Computed values

Q: What does DFT (PBEsol) give for the (001) surface of BaAg4As2 (space group P42/mnm) (4.3 Å film)?
A: The E_surf is 0.65 J m-2.

Q: What does DFT (PBEsol) give for substitutional Al on the Ge site (Al_Ge) in a sheet of GeSe (dopant: Al, 6.25%)?
A: The net spin magnetization integrated over the cell is 1 Bohr magnetons and the maximum local spin moment is 0.227 Bohr magnetons.

Q: What does DFT (PBEsol) give for rhombohedral Cd3HgS2Se2 (11-20) (space group R3m) (4.2 Å thick film)?
A: The E_vac − E_CBM is 3.98 eV.

Task: estimate the r2SCAN meta-GGA result for a neutral vacant Ge site (Va_Ge) (next to 1 Ge, 4 Si and 5 W) in tetragonal W3MoGe4Si4 (space group P4mm) (48-atom supercell).
Answer: average outward displacement of the defect's nearest neighbors -0.050 angstrom and greatest distance moved by any host atom 0.220 angstrom

Q: What does r2SCAN meta-GGA give for tetragonal Ba2TaO4 (space group I4/mmm)?
A: The density of states within about 0.2 eV of the Fermi energy is 0.304 states/eV per atom.

Q: What does BEEF-vdW give for substitutional I on the Se site (I_Se) in tetragonal Hf5Se4 (space group I4/m) (on 1 of 12 sublattice sites)?
A: The density of states within about 0.4 eV of the Fermi energy is 0.479 states/eV per atom.

Task: estimate the WC result for A15 Nb3Pt (space group Pm-3n).
Answer: density of states within about 0.4 eV of the Fermi energy 1.118 states/eV per atom

Task: estimate the r2SCAN meta-GGA result for a neutral vacant Te site (Va_Te) (site 1 of 4) in orthorhombic Cd3ZnTe4 (space group Pmc21) (32-atom supercell, referenced to the pure elements).
Answer: defect formation enthalpy ΔHf 2.82 eV

Task: estimate the r2SCAN meta-GGA result for hexagonal NiCu (10-10) (space group P63/mmc) (6.4 Å thick film) (remark: doubtful).
Answer: E_surf 1.86 J m-2

In the lab, SiO2 (α) shows a formation enthalpy of -3.146 eV/atom (single crystal, 298.15 K, calorimetry).
Task: estimate the DFT (PBEsol) result for β-tridymite SiO2 (space group P63/mmc).
Answer: formation energy per atom -2.86 eV atom⁻¹

Task: estimate the r2SCAN meta-GGA result for monoclinic Ti6C3O2 (110) (space group C2/m) (4.3 Å thick film).
Answer: E_surf 2.80 J m-2

Task: estimate the HSE06 hybrid DFT result for CaPbF6 (space group Fm-3m).
Answer: calculated largest energy gap near the Fermi level 5.986 eV and calculated highest occupied to lowest unoccupied eigenvalue gap 5.986 eV

Task: estimate the optPBE-vdW result for substitutional Cd on the Ag site (Cd_Ag) in cubic CaMgAgGa (space group F-43m) (on 1 of 8 sublattice sites).
Answer: density of states within about 0.4 eV of the Fermi energy 0.424 states/eV per atom

Q: What does MS0 give for monoclinic ZrMo2O8 (space group C2/c) (remark: doubtful: it includes the strain energy of another functional's geometry)?
A: The formation energy per atom is -2.49 eV atom⁻¹.

Q: What does DFT (PBEsol) give for the (110) surface of B2NP (space group Pmc21) (5.0 Å film)?
A: The calculated Eg^dir is 1.989 eV.

Task: estimate the MACE-MPA-0 (machine-learned potential) result for BaCaGa (space group P4/nmm).
Answer: mean atomic volume 36.9 A^3/atom